Compound & Space group & System & Functional & Result \\
\hline
La1 Pd1 Tl1 & P31m & Ge incorporated on the Tl sublattice, on 1 of 9 sublattice sites & HSE06 & electronic density of states near the Fermi level (within about 0.4 eV) 0.501 states/eV per atom \\
Ni2 P2 Sc1 & I4/mmm & neutral Ni-on-Sc antisite, supercell of 25 atoms & vdW-DF2 & electronic density of states near the Fermi level (within about 0.4 eV) 0.450 states/eV per atom \\
MgLaPt & P31m & neutral N interstitial, 27-atom cell & r2SCAN+SOC & electronic density of states near the Fermi level (within about 0.4 eV) 0.613 states/eV per atom \\
Sb6 Y5 Zr1 & C2/m & neutral Y-site vacancy (site 2 of 3), supercell of 36 atoms & PBEsol & electronic density of states near the Fermi level (within about 0.4 eV) 0.268 states/eV per atom \\
Ru1 Ta2 & Cmcm & neutral Ta-site vacancy (next to 6 Ru and 8 Ta), supercell of 36 atoms & optB88-vdW & electronic density of states near the Fermi level (within about 0.4 eV) 0.684 states/eV per atom \\
Al3 Ru6 Ta2 Ti1 & P3̄m1 & neutral Ru-site vacancy (next to 4 Al and 4 Ta), supercell of 36 atoms & SG4 & electronic density of states near the Fermi level (within about 0.4 eV) 0.497 states/eV per atom \\
vanadium disulfide (VS₂) & P6₃mc & Bi incorporated on the vanadium sublattice, on 1 of 8 sublattice sites & SCAN & electronic density of states near the Fermi level (within about 0.4 eV) 0.463 states/eV per atom; spin polarisation near the Fermi level 73.94 %; total spin magnetic moment of the cell 7.491 Bohr magnetons; highest spin magnetic moment among all atomic sites 1.295 Bohr magnetons \\
Au1 Zn1 Zr2 & I4/mmm & - & r2SCAN & electronic density of states near the Fermi level (within about 0.4 eV) 0.924 states/eV per atom \\
CdAuSn & F-43m & - & PBEsol & electronic density of states near the Fermi level (within about 0.4 eV) 0.329 states/eV per atom \\
Bi2Te3-type diindium tritelluride & - & Ta incorporated on the In sublattice, on 1 of 14 sublattice sites & rVV10 & electronic density of states near the Fermi level (within about 0.4 eV) 0.384 states/eV per atom \\
B2 WMo & - & Nb incorporated on the W sublattice, x_Nb = 25% & LDA & electronic density of states near the Fermi level (within about 0.4 eV) 0.523 states/eV per atom \\
SrMgNiGa & R3m & - & MS0 & electronic density of states near the Fermi level (within about 0.4 eV) 0.596 states/eV per atom \\
Zr2BTe & P63/mmc & - & PBEsol & electronic density of states near the Fermi level (within about 0.4 eV) 0.451 states/eV per atom \\
Pd5 Ti2 & C2/c & - & r2SCAN-L & electronic density of states near the Fermi level (within about 0.4 eV) 0.719 states/eV per atom \\
Ag2 Ba4 Ga1 & R3̄m & neutral Ba-site vacancy (5-fold site), supercell of 28 atoms & r2SCAN+SOC & electronic density of states near the Fermi level (within about 0.4 eV) 0.796 states/eV per atom \\
CrRh2Se4 & P-1 & Mn substituting for Rh, 1 in 8 & HSE06 & electronic density of states near the Fermi level (within about 0.4 eV) 0.137 states/eV per atom; spin polarisation near the Fermi level 0.86 %; total spin magnetic moment of the cell 5.041 Bohr magnetons; highest spin magnetic moment among all atomic sites 4.405 Bohr magnetons \\
Si2 Y3 & P4/mbm & La incorporated on the Y sublattice (4-fold site), on 1 of 18 sublattice sites & PBEsol & electronic density of states near the Fermi level (within about 0.4 eV) 0.862 states/eV per atom \\
Nb4W2RuCu & R-3m & neutral W vacancy, 32-atom cell & HSE06 & electronic density of states near the Fermi level (within about 0.4 eV) 0.458 states/eV per atom \\
Co1 Ni5 & Cmmm & - & PBEsol & electronic density of states near the Fermi level (within about 0.4 eV) 1.339 states/eV per atom; spin polarisation near the Fermi level -69.42 %; highest spin magnetic moment among all atomic sites 1.766 Bohr magnetons \\
C1 N5 Nb2 Ti4 & C2/m & - & PBEsol & electronic density of states near the Fermi level (within about 0.4 eV) 0.401 states/eV per atom \\
B1 Ca1 Pd1 Pt3 & P6/mmm & neutral B-site vacancy, supercell of 36 atoms & r2SCAN & electronic density of states near the Fermi level (within about 0.4 eV) 0.446 states/eV per atom \\
Ca1 Hf1 Ir1 & P4/nmm & Nb incorporated on the Hf sublattice, on 1 of 8 sublattice sites & r2SCAN+SOC & electronic density of states near the Fermi level (within about 0.4 eV) 0.840 states/eV per atom \\
Ta5W2CN6 & P3m1 & - & BEEF-vdW & electronic density of states near the Fermi level (within about 0.4 eV) 0.306 states/eV per atom \\
Ir2 Si1 & Pnma & Cu incorporated on the Si sublattice, on 1 of 8 sublattice sites & r2SCAN+SOC & electronic density of states near the Fermi level (within about 0.4 eV) 0.509 states/eV per atom \\